Simulation summary

Within GGA-PBEsol, a (010) film of intermetallic Pd₅Ag (about 12 Å thick, with gold in place of the outermost palladium) is found to have a work function of 5.27 eV.
tetragonal francium cadmium phosphide (FrCdP) (#129) was studied in PET-MAD-S 1.6 (machine-learned potential), where its volume equals 31.7 Å³ per atom.